r²SCAN run on MgUB2O7 (Pbcm), at 600 K finished: lattice component of thermal conductivity (κ_l) = 2.0 W m⁻¹ K⁻¹, κ_lat without phonon-isotope scattering = 2.0 W m⁻¹ K⁻¹, lattice thermal conductivity κ_L for 100 nm grains = 1.7 W m⁻¹ K⁻¹, lattice thermal diffusivity α_L = 0.72 mm²/s, heat-capacity-weighted relative anharmonic linewidth (% of phonon frequency) = 4.0
r2SCAN+rVV10 run on Ni(ClO4)2 (R-3), at 300 K finished: lattice component of thermal conductivity (κ_l) = 3.0 W m⁻¹ K⁻¹, κ_lat without phonon-isotope scattering = 3.0 W m⁻¹ K⁻¹, lattice thermal conductivity κ_L for 100 nm grains = 2.5 W m⁻¹ K⁻¹, lattice thermal diffusivity α_L = 1.4 mm²/s, heat-capacity-weighted relative anharmonic linewidth (% of phonon frequency) = 2.4
r²SCAN run on SrTc2O8 (R-3), at 300 K finished: lattice component of thermal conductivity (κ_l) = 1.5 W m⁻¹ K⁻¹, lattice thermal conductivity κ_L for 100 nm grains = 1.3 W m⁻¹ K⁻¹, lattice thermal diffusivity α_L = 0.78 mm²/s, heat-capacity-weighted relative anharmonic linewidth (% of phonon frequency) = 3.6
r2SCAN+U run on Mn2S3O12 (R-3, #148), at 600 K finished: κ_lat (a axis) = 1.4 W m⁻¹ K⁻¹, b-direction phonon thermal conductivity k_ph = 1.4 W m⁻¹ K⁻¹, κ_ph ∥ c = 1.2 W m⁻¹ K⁻¹
r²SCAN run on RbZnH2Se2O6Cl (P2/c, #13), at 300 K finished: b-direction phonon thermal conductivity k_ph = 0.61 W m⁻¹ K⁻¹
r²SCAN run on AlAsO4 (I-4, #82), at 600 K finished: lattice component of thermal conductivity (κ_l) = 6.6 W m⁻¹ K⁻¹, κ_lat without phonon-isotope scattering = 6.6 W m⁻¹ K⁻¹, lattice thermal conductivity κ_L for 100 nm grains = 5.5 W m⁻¹ K⁻¹, lattice thermal diffusivity α_L = 3.0 mm²/s, heat-capacity-weighted relative anharmonic linewidth (% of phonon frequency) = 3.1
r²SCAN run on MgCuAgF6 (P-31c, #163), at 300 K finished: lattice component of thermal conductivity (κ_l) = 2.4 W m⁻¹ K⁻¹, κ_lat without phonon-isotope scattering = 2.5 W m⁻¹ K⁻¹, lattice thermal conductivity κ_L for 100 nm grains = 2.2 W m⁻¹ K⁻¹, lattice thermal diffusivity α_L = 0.88 mm²/s, ρc_v = 2.79 MJ/(m³ K), heat-capacity-weighted relative anharmonic linewidth (% of phonon frequency) = 3.2
r²SCAN run on EuB2O4 (Pbcn, #60), at 300 K finished: κ_lat (a axis) = 3.0 W m⁻¹ K⁻¹, b-direction phonon thermal conductivity k_ph = 11 W m⁻¹ K⁻¹, κ_ph ∥ c = 2.3 W m⁻¹ K⁻¹
r²SCAN run on Ca4YO10B3 (Cm, #8), at 300 K finished: κ_lat (a axis) = 1.8 W m⁻¹ K⁻¹, κ_ph ∥ c = 2.4 W m⁻¹ K⁻¹ [experimental value: thermal conductivity = 3.01 W/(m K) (single crystal, along Z, 293 K, along dielectric axis Z)]
r²SCAN run on GaP3O9 (P21/c, #14), at 600 K finished: lattice component of thermal conductivity (κ_l) = 1.6 W m⁻¹ K⁻¹, κ_lat without phonon-isotope scattering = 1.6 W m⁻¹ K⁻¹, lattice thermal conductivity κ_L for 100 nm grains = 1.5 W m⁻¹ K⁻¹, lattice thermal diffusivity α_L = 0.68 mm²/s, heat-capacity-weighted relative anharmonic linewidth (% of phonon frequency) = 3.3
r²SCAN run on CaB12H12 (C2/c, #15), at 300 K finished: lattice component of thermal conductivity (κ_l) = 0.48 W m⁻¹ K⁻¹, κ_lat without phonon-isotope scattering = 0.49 W m⁻¹ K⁻¹, lattice thermal conductivity κ_L for 100 nm grains = 0.47 W m⁻¹ K⁻¹, lattice thermal diffusivity α_L = 0.30 mm²/s, heat-capacity-weighted relative anharmonic linewidth (% of phonon frequency) = 6.8
r²SCAN run on NaZr2(PO4)3 (R-3c), at 300 K finished: κ_lat (a axis) = 2.2 W m⁻¹ K⁻¹, b-direction phonon thermal conductivity k_ph = 2.2 W m⁻¹ K⁻¹, κ_ph ∥ c = 1.7 W m⁻¹ K⁻¹
r²SCAN run on GdSO4Cl (P21/c, #14), at 300 K finished: κ_lat (a axis) = 1.1 W m⁻¹ K⁻¹, b-direction phonon thermal conductivity k_ph = 1.4 W m⁻¹ K⁻¹